Simulation summary

crystal  space group  system  functional  remark  result
L12 NbRu3  Pm-3m, #221  Re_Nb, 1 in 8  DFT-PBEsol  -  D(E) averaged from about 0.4 eV below to about 0.4 eV above E_F 1.030 states/eV per atom
FeNi6Ge  P4/mmm, #123  -  r2SCAN+rVV10  -  D(E) averaged from about 0.4 eV below to about 0.4 eV above E_F 0.573 states/eV per atom; spin polarisation of the electronic states near the Fermi level -46.35 %; highest spin moment of any atom 3.265 Bohr magnetons
Ti3Se4  P6_3/m, #176  Y_Ti, 1 in 12  HSE12  -  D(E) averaged from about 0.4 eV below to about 0.4 eV above E_F 0.326 states/eV per atom
CaIr2SiGe  P4/nmm  neutral Ir-on-Ge antisite, 30-atom cell  hybrid DFT (HSE06)  -  D(E) averaged from about 0.4 eV below to about 0.4 eV above E_F 0.308 states/eV per atom
HfGaS  P4/nmm  neutral Ga-on-S antisite, 24-atom cell  DFT (r2SCAN)  -  D(E) averaged from about 0.4 eV below to about 0.4 eV above E_F 0.273 states/eV per atom
HfMn8Al3  P3m1  -  optPBE-vdW  -  D(E) averaged from about 0.4 eV below to about 0.4 eV above E_F 1.268 states/eV per atom; spin polarisation of the electronic states near the Fermi level 8.42 %; highest spin moment of any atom 1.648 Bohr magnetons
La2RhSi3  P6/mmm, #191  Ga_Si, 1 in 12  N12  -  D(E) averaged from about 0.4 eV below to about 0.4 eV above E_F 0.472 states/eV per atom
A15 Cr3Ir  -  Pt_Ir, 1 in 8  r2SCAN+SOC  -  D(E) averaged from about 0.4 eV below to about 0.4 eV above E_F 1.297 states/eV per atom
NbMoS2Se2  Imm2, #44  As_S (next to 3 Nb), 1 in 8  DFT (LDA)  -  D(E) averaged from about 0.4 eV below to about 0.4 eV above E_F 0.413 states/eV per atom
W2RhCo  I4/mmm, #139  Al_Co, 1 in 8  HSEsol  -  D(E) averaged from about 0.4 eV below to about 0.4 eV above E_F 0.395 states/eV per atom
Ca2Rh2In7Sn  P1  close pair  r2SCAN+rVV10  -  D(E) averaged from about 0.4 eV below to about 0.4 eV above E_F 0.229 states/eV per atom
Co4Cu  P-6m2, #187  Au_Cu, 25% Au  DFT-PBEsol  -  D(E) averaged from about 0.4 eV below to about 0.4 eV above E_F 0.942 states/eV per atom; spin polarisation of the electronic states near the Fermi level -52.12 %; net spin magnetic moment per cell 25.31 Bohr magnetons; highest spin moment of any atom 1.675 Bohr magnetons
PdAu2Cu2Zn2  C2/m, #12  Hg_Zn, 1 in 8  hybrid DFT (HSE06)  -  D(E) averaged from about 0.4 eV below to about 0.4 eV above E_F 0.241 states/eV per atom
Ca2N  R-3m  O substituting for N, 1 in 16  HSE12  -  D(E) averaged from about 0.4 eV below to about 0.4 eV above E_F 0.210 states/eV per atom
zeta-Cu10Sn3  P6_3/m, #176  In_Sn, 1 in 6  DFT-PBEsol  doubtful  D(E) averaged from about 0.4 eV below to about 0.4 eV above E_F 0.227 states/eV per atom
Ti2MoIr3Si3  Amm2  -  DFT-PBEsol  -  D(E) averaged from about 0.4 eV below to about 0.4 eV above E_F 0.732 states/eV per atom